{"formula": "scandium hafnium nitride (ScHfN2)", "sg": "I41/amd", "xc": "r2SCAN, from the optical spectrum", "Drude plasma frequency [eV]": 6.77}
{"formula": "TiP-type HfP", "sg": "P63/mmc", "xc": "PBEsol", "λep⟨(ħω)²⟩ [meV²]": 134, "electron-phonon-coupling-weighted log-average phonon energy [meV]": 16.6, "Bc(0 K) [mT]": 0}
{"formula": "rubidium silver phosphide (RbAg2P4)", "sg": "I4/mmm", "xc": "r²SCAN", "volume [A^3/atom]": 23}
{"formula": "PbLaAuF8", "sg": "I-4", "xc": "r²SCAN", "magnetic moment [Bohr magnetons per atom]": 0.0}
{"formula": "NaTaB2O6", "sg": "R-3c", "case": "temperature: 300", "xc": "r²SCAN", "r2SCAN Boltzmann-transport lattice thermal conductivity κl along the best-conducting direction at room temperature [W/(m K)]": 7.05, "isotopically pure average lattice thermal conductivity at room temperature (r2SCAN, BTE) [W/(m K)]": 5.48, "4ph scattering rate Γ_4ph normalised by the total rate for heat-carrying modes at room temperature (BTE with r2SCAN force constants) [%]": 12, "phonon mean free path at which the normalized cumulative κL reaches 0.5 (BTE with r2SCAN, T = 300 K) [nm]": 26.5, "κph,a (300 K, r2SCAN BTE) [W/(m K)]": 7.05, "b-axis lattice thermal conductivity at room temperature from the Boltzmann transport equation with r2SCAN [W/(m K)]": 7.05}
{"formula": "Ba3Ir4 intermetallic", "sg": "Immm", "xc": "r²SCAN", "theoretical energy band gap [eV]": 0.0}
{"formula": "BiClF2", "sg": "R3m", "xc": "optB86b-vdW", "volume [A^3/atom]": 18}
{"formula": "rubidium sodium tantalum oxide (RbNaTa2O6)", "sg": "Pmm2", "xc": "PBEsol", "theoretical minimum direct energy gap [eV]": 2.28}
{"formula": "sodium indium telluride (NaInTe2)", "sg": "I4/mcm", "xc": "r2SCAN+rVV10", "electron density-of-states effective mass [m₀]": 0.25, "electron effective mass in the lightest direction [m₀]": 0.23, "electron effective mass in the heaviest direction [m₀]": 0.27, "splitting between the lowest and next conduction bands at the conduction band minimum [eV]": 2.44, "density of states effective mass of holes mdh [m₀]": 1.74, "hole effective mass in the lightest direction [m₀]": 0.47}
{"formula": "ZnGaSnP3", "sg": "C2221", "xc": "HSE06", "volume [A^3/atom]": 22}
{"formula": "Li4Ca3(CO3)5", "sg": "C2", "xc": "r²SCAN", "D_calc [g/cm³]": 2.47, "decomposition energy ΔEd (compound minus competing phases) [meV atom⁻¹]": 20, "cohesive energy per atom [eV atom⁻¹]": 5.69}
{"formula": "palladium aluminum sulfide (PdAl2S4)", "sg": "I4/m", "xc": "r2SCAN+rVV10", "volume [A^3/atom]": 20}